Simulation summary

Task: estimate the r2SCAN meta-GGA result for a complex of a strontium-on-hafnium substitution and a tantalum-on-hafnium substitution in HfO2 (space group No. 29) (most favourable atomic arrangement for each defect charge) (remark: the supercell may bias an open shell's anisotropy; not checked against measurements).
Answer: ∂E^f/∂ε_biax, (001) plane, tensile ε > 0, q = -2, E_F = VBM -233 meV/% and strain sensitivity of the charged-state formation energy at the VBM, q = -2, uniaxial tensile stress along [100], signed per unit tensile strain -19 meV/%

Q: What does rev-vdW-DF2 give for Co(CH2CHCH2)(CO)3* → Co(CH2CHCH2)(CO)2* + CO* on the Co/Si-terminated CoSi(100) surface with 20.5 preadsorbed Co atoms/nm² (in-plane cell area 1.56 nm²) (remark: this method missed its lab check on clean surfaces' barriers; the barrier may be far too high, as the top wasn't joined to the reactant; no saddle, as the path falls straight to the products)?
A: The apparent activation energy along the proposed path, relative to the reactant in the gas phase is -3.72 eV.

Q: What does HSE06 on r2SCAN geometries give for an O atom (bonded to 3 In at 2.07 to 2.13 Å) in amorphous In-Ga-Zn-O (In:Ga:Zn = 10:1:1) (quenched, defect-free, sample ID 7) (remark: such values missed their lab check; a learned potential made the glass)?
A: The ¹⁷O QCC (C_Q) is 3.47 MHz.

Task: estimate the LAK ΔSCF on r2SCAN geometries result for an In atom (with a share of the trapped electrons; neighbours O at 2.16, 2.16, 2.19 and 2.33 Å; nearest metal In at 2.93 Å; 1.87 Å from the defect) at an O vacancy (charge 0; the missing O was bonded to 3 In; nearest metals In at 1.5 Å, In at 1.9 Å, In at 2.7 Å, In at 2.8 Å and Zn at 2.9 Å) in amorphous In-Zn oxide (In:Zn = 5:1) (remark: not checked against measurements; a learned potential made the glass).
Answer: In 3d XPS binding energy shift vs. the mean over In atoms in the defect-free film -0.09 eV

Q: What does r2SCAN+rVV10 give for the band of the antisymmetric deformation of CH3 bonded to C (2 modes per cell) at the reacting site before the step O-H* + O-ZnEt* → (O)2Zn* + C2H6 (earlier: ZnEt2 binds at O-H and loses Et as C2H6) on amorphous InGaZnO4 with 6.9 OH/nm² (in-plane cell area of 1.2 nm²) (remark: not checked against measurements; one small patch, and a learned potential made the glass)?
A: The IR intensity per cell with the field normal to the surface is 1.7 km/mol.

Task: estimate the HSE06 hybrid DFT result for a complex of a tellurium-on-phosphorus substitution and hydrogen at an interstitial site in cubic GaP (charge +1, spin 1/2, about Cs symmetry, nucleus: P with 1 H at 1.50 Å and 4 Ga at 2.36 to 2.62 Å, 2.62 Å from the atom with the most spin) (remark: this charge is never the stable one; the isotropic part lacks core polarization).
Answer: ³¹P HFC A_xx (principal value of smallest magnitude) 56.0 MHz, ³¹P hyperfine parameter A_yy (principal value of intermediate magnitude) 94.5 MHz and ³¹P HFC A_zz (principal value of largest magnitude) 95.5 MHz

Task: estimate the r2SCAN meta-GGA result for Ir on V's site in V2N (space group P-31m) (rich limits set by the pure elements or spontaneous vacancies, ignoring other compounds) (remark: not checked against measurements).
Answer: heat of solution of bulk iridium at the V-rich limit 2.79 eV and heat of solution of bulk iridium at the N-rich limit 1.14 eV

Q: What does ωB97M-V without VV10//ωB97X-D3(BJ) give for gaseous Se(tBu)2 (name: bis(tert-butyl)selenium) (remark: not checked against measurements)?
A: The orientationally averaged static electronic polarizability is 19.5 Å³.

Task: estimate the DFT (PBEsol) result for Br at the Cu(111)/TiN(111) coincidence interface with N-terminated TiN (one impurity atom per 0.66 nm², near-coincidence match of 4:3 surface cells, in-plane rotation 30°, misfit accommodated by straining TiN -2.4% and -2.4%) (remark: not checked against measurements; an idealized interface, with no sites tried inside the TiN).
Answer: E_seg at the most favorable segregation site, relative to a substitutional site in bulk Cu (negative if bound) 0.05 eV

Q: What does DD-r2SCAN give for a complex of a strontium-on-lanthanum substitution and an oxygen vacancy defect in A-type La2O3 (most favourable atomic arrangement for each defect charge) (remark: not checked against measurements)?
A: The charge-state -1 relaxation volume, Fermi level pinned to the valence band edge is 9.2 Å³, the relaxation volume of the defect with charge -1, electron chemical potential at the CBM is 8.7 Å³, the ∂E^f/∂ε_biax, (001) plane, tensile ε > 0, q = -1, E_F = VBM is -99 meV/%, the rate of change of the formation energy with uniaxial-stress tensile strain along [100], q = -1, Fermi energy at the valence band edge, lowest value over orientations is -28 meV/% and the maximum strain derivative of the defect formation energy over orientations, uniaxial tension along [100], charge state -1, Fermi level at the VBM is -14 meV/%.

Q: What does rev-vdW-DF2 give for the band of the bend of CH bonded to two C (the 3rd highest in wavenumber of 3 such; one mode per cell) at the reacting site after the step aniline → NHPh* + H* (aniline dissociates at a bond to H) on Co(0001) (clean) (in-plane cell area of 0.8 nm²) (remark: not checked against measurements; the product may have lower forms)?
A: The IR intensity per cell with the field normal to the surface is 2.2 km/mol.

Task: estimate the r2SCAN+rVV10 result for Pt_1 on Au(100).
Answer: place-exchange energy with a surface atom -0.438 eV

Q: What does r2SCAN + T-matrix and Boltzmann transport give for Ni on B's site in cubic BAs (space group F-43m) (charge +1, no free-carrier scattering, 1e20 defects/cm³) (remark: this method missed its lab check on dopants that give free carriers; rough, as its electronic state depends on the k-points)?
A: The avg. phonon-defect scattering rate (ΔIFC only, f = 1.5 THz) is 6.1 ns⁻¹, the avg. phonon-defect scattering rate (ΔIFC only, f = 2 THz) is 37 ns⁻¹, the avg. phonon-defect scattering rate (ΔIFC only, f = 3 THz) is 190 ns⁻¹, the avg. phonon-defect scattering rate (ΔIFC only, f = 4 THz) is 110 ns⁻¹, the avg. phonon-defect scattering rate (ΔIFC only, f = 6 THz) is 75 ns⁻¹ and the avg. phonon-defect scattering rate (ΔIFC only, f = 8 THz) is 75 ns⁻¹.

Task: estimate the HSE06 on r2SCAN geometries result for a Zn atom (bonded to 4 O at 1.91 to 1.97 Å) in amorphous In-Zn-O with In:Zn = 1:2 (quenched, defect-free, sample ID 4) (remark: such values missed their lab check; a learned potential made the glass).
Answer: C_Q (e²qQ/h) of ⁶⁷Zn 20.6 MHz

Q: What does r2SCAN meta-GGA give for a complex of a beryllium-on-boron substitution and hydrogen at an interstitial site in cubic BN (q = 0) (remark: such values missed their lab check, which had only other elements)?
A: The mean B 1s BE shift vs. defect-free bulk in the initial-state approximation (2 atoms 2.4 Å from the defect centre, lower-valued of 2 groups at this distance) is 0.01 eV, the mean B 1s BE shift vs. defect-free bulk in the initial-state approximation (2 atoms 2.4 Å from the defect centre, higher-valued of 2 groups at this distance) is 0.16 eV, the B 1s XPS binding energy shift from the pristine host (initial-state approximation, one atom 2.5 Å away from the defect center) is 0.37 eV, the B 1s XPS binding energy shift from the pristine host (initial-state approximation, one atom 2.7 Å away from the defect center) is 0.08 eV, the B 1s XPS binding energy shift from the pristine host (initial-state approximation, one atom 2.8 Å away from the defect center) is -0.13 eV and the B 1s binding-energy shift from the defect-free crystal in the initial-state approximation (average of 2 atoms 2.9 Å from the defect center) is -0.04 eV.

Task: estimate the r2SCAN meta-GGA result for amorphous NbN with one Nb atom replaced by Sb (averaged over sites) (remark: not checked against measurements; a learned potential made the glass).
Answer: substitution energy with bulk Sb and bulk Nb as reference states 4.21 eV

Task: estimate the rev-vdW-DF2 result for Ir(CH2CHCH2)(CH2CCH2) adsorbed on silicon-terminated IrSi(011) (lattice axes b < a < c) with a precoverage of 15.3 Si per nm² (in-plane cell area 1.57 nm²) (remark: the surface itself rearranges; the layer is metastable).
Answer: minimum adsorbate–surface Ir–Si distance 2.30 Å, minimum adsorbate–surface C–Si distance 1.91 Å, longest carbon-carbon bond length in the adsorbate 1.53 Å and longest Ir-C bond length in the adsorbate 2.16 Å

Q: What does HSE06 ΔSCF on r2SCAN geometries give for an In atom (with a share of the trapped electrons; neighbours O at 2.09, 2.18, 2.19 and 2.43 Å; nearest metal Zn at 2.64 Å; 1.78 Å from the defect) at an O vacancy with one H 3.6 Å away (charge -1; as H on metal; the missing O was bonded to 2 In, 1 Ga and 1 Zn; the metals nearest to the vacant site are Zn at 1.8 Å, In at 1.8 Å, Zn at 2.5 Å, In at 2.7 Å and In at 3.5 Å) in amorphous In-Ga-Zn-O (In:Ga:Zn = 4:1:1) (remark: not checked against measurements; a learned potential made the glass; it may ionize in a larger cell; metals trap two of the electrons, and in HSE06 such forms are almost never as stable as charge +1; without the cell's charged background, about 0.2 eV higher per unit of positive charge)?
A: The In 3d XPS binding energy shift vs. the mean over In atoms in the defect-free film is -0.60 eV.

Q: What does rev-vdW-DF2 give for Cu(100) with one top-layer Cu atom replaced by H (H off-centre in the vacancy, vacancy formation energy included)?
A: The vertical position of H above the clean surface's outermost atoms is 0.67 Å, the off-site displacement of H is 2.18 Å, the shortest H–Cu distance is 1.69 Å, the net charge on hydrogen (Bader partitioning) is -0.27 e and the maximum host-atom displacement is 0.11 Å.

Q: What does HSE06 ΔSCF on r2SCAN+rVV10 geometries give for a surface N atom (bonded to H and Al, and to Si of the adsorbate; accepting an H bond from N, donating an H bond to N; level with the adsorbate-free surface's top heavy atom) beside the adsorbed product of the step N-H* + SiH3(NiPr2) → N-SiH3* + HNiPr2 on AlN(10-10) with one NH2 on each surface Al atom and one H on each surface N atom (1.08 nm⁻² coverage) (remark: its lab check passed, but had no case like this; the product may have lower forms)?
A: The binding energy E_b of the nitrogen 1s level with respect to the vacuum level of the surface without adsorbates (calibrated to one measured line) is 401.48 eV and the ΔE_B(N 1s) relative to the substrate line is 0.54 eV.

Q: What does r2SCAN meta-GGA give for an O atom (bonded to 2 Ga and 1 Zn; 3.41 Å from the defect) at interstitial H (charge -1; as H on metal; nearest metals Zn at 1.7 Å, Zn at 1.7 Å, Ga at 2.5 Å, Ga at 3.1 Å and Ga at 3.3 Å) in amorphous Ga-Zn-O with Ga:Zn = 2:1 (remark: such values missed their lab check; a learned potential made the glass; usually not the lowest form at this charge; includes a lasting rearrangement of the glass)?
A: The ¹⁷O QCC (C_Q) is 5.46 MHz and the quadrupole asymmetry parameter η is 0.17.

Task: estimate the r2SCAN+rVV10 with HSE06 band edges result for molybdenum at an interstitial site in Bi3SbTe6 (space group No. 166) (chemically ordered alloy, growth conditions giving the lowest formation energy, Δμ(Mo) = -0.48 eV with respect to elemental Mo) (remark: a lower state may be missing; not checked against measurements).
Answer: formation energy with the Fermi level at midgap 2.20 eV

Q: What does r2SCAN meta-GGA give for TiO2 (space group No. 141) (anatase, [010] shear on (001) under otherwise stress-free conditions)?
A: The length of the most stretched Ti–O bond at 0% shear strain is 1.986 Å, the length of the most stretched Ti–O bond at 1.4% shear strain is 1.987 Å, the length of the most stretched Ti–O bond at 3.5% shear strain is 1.990 Å, the length of the most stretched Ti–O bond at 7% shear strain is 2.007 Å, the length of the most stretched Ti–O bond at 10.5% shear strain is 2.037 Å and the length of the most stretched Ti–O bond at 14% shear strain is 2.078 Å.

Q: What does PBE0-D3(BJ)/SMD//B3LYP-D4 give for the aqueous cleavage of the Si-H bond of Si-H on the dimer of a nine-atom cage cut from Si(100) and capped with H (a cluster model of silicon) by OH⁻ with N(CH3)4⁺ (3 further explicit waters, etchant at 1 mol/L, its parts already together, associative path) (remark: this method missed its lab check)?
A: The relative Gibbs energy of the pre-reactive complex (25 °C, separated reactants as zero) is 22.9 kJ/mol, the Gibbs free energy of the first transition state (Si-O bond formation) relative to the separated reactants at 25 °C is 49.3 kJ/mol, the ΔG(INT) vs. separated reactants (adduct, 25 °C) is 23.1 kJ/mol, the G_rel of the second TS (Si–H bond rupture with H transfer, 25 °C, zero at the isolated reactants) is 59.5 kJ/mol and the Gibbs free energy change from the separated reactants to the product complex at 25 °C is -56.0 kJ/mol.

Q: What does r2SCAN meta-GGA give for oxygen at an interstitial site in Ti2AlN (space group No. 194) (lowest-energy site, O coordinated by 3 Al and 2 Ti)?
A: The partial charge on oxygen from Bader analysis is -1.78 e and the volume of the O atom's Bader basin is 11.8 Å³.

Task: estimate the r2SCAN meta-GGA result for zirconium hopping between interstitial positions in WN (space group No. 221).
Answer: net Bader charge of the Zr atom in the transition state 1.85 e, m_Zr at the TS 0.02 μB, V_rel (saddle point) 17.1 Å³ and minimum Zr-N distance at the transition state 2.15 Å

Q: What does rev-vdW-DF2 give for an ordered monolayer of the thiol C12H26S (R-SH → RS* + ½ H2, R = dodecyl) on pristine (100) face of TiC (remark: not checked against measurements; a small difference, which magnifies errors)?
A: The ΔE per added molecule (3.57 → 4.29 molecules/nm², ΔE < 0 favorable) is -0.5 eV and the ΔE per added molecule (4.29 → 5.36 molecules/nm², ΔE < 0 favorable) is -1.4 eV.

Task: estimate the r2SCAN meta-GGA result for an O atom (bonded to 2 Ga and 1 Zn; 2.62 Å from the defect) at an O vacancy holding two H (charge 0; as two H on metals; the missing O was bonded to 2 Ga and 1 Zn; nearest metals Ga at 1.8 Å, Ga at 2.4 Å, Zn at 2.6 Å, Ga at 3.0 Å and Ga at 3.6 Å) in amorphous In-Ga-Zn-O (In:Ga:Zn = 1:4:1) (remark: not checked against measurements; a learned potential made the glass; includes a lasting rearrangement of the glass; with the core hole its sign may differ).
Answer: ΔE_B(O 1s, initial state) with respect to the pristine-film O average 0.10 eV and initial-state O 1s core-level shift (CLS) from the same atom's binding energy in the pristine structure 0.52 eV

Task: estimate the r2SCAN meta-GGA result for Ge-doped Σ11 (113)[1-10] symmetric tilt grain boundary in bcc Mo (Mo substitutional site, 1.1 Å off the boundary plane, 1 solute/0.99 nm²) (remark: this method missed its lab check).
Answer: dopant or impurity segregation energy, bulk Mo substitutional site as zero (negative if trapped) -0.58 eV

Q: What does RPBE give for substitutional hafnium in Nb (space group No. 229) (remark: the same calculation in PBEsol missed its lab check)?
A: The defect relaxation volume is 4.1 Å³, the slope of the defect formation energy versus biaxial strain in the (110) plane (tensile positive) is -22 meV/% and the slope of defect formation energy vs. axial tensile strain, uniaxial stress in the [100] direction is -12 meV/%.

Q: What does r2SCAN meta-GGA give for tetragonal (P42/nmc) Hf0.5Zr0.5O2 with Sr on 3.12% of the cation sites and Ta on 6.25% of the cation sites (stress-free, one quasi-random Zr15Hf14Ta2SrO64 cell) (remark: not checked against measurements; the tetragonal cell is distorted, and is tetragonal only on average)?
A: The minimum pseudocubic lattice parameter is 5.106 Å, the middle pseudocubic lattice parameter is 5.109 Å and the maximum pseudocubic lattice parameter is 5.194 Å.

Task: estimate the HSE06 hybrid DFT result for In-for-S substitution in a freestanding 1T-phase HfS2 monolayer (remark: a shallow level, mostly set by the cell's size; depends on the cell's size; such values missed their lab check).
Answer: transition level ε(+/0) measured from the VBM 1.93 eV, transition level ε(+/0) measured down from the CBM 0.25 eV and (+1/0) charge transition level relative to the vacuum level -5.12 eV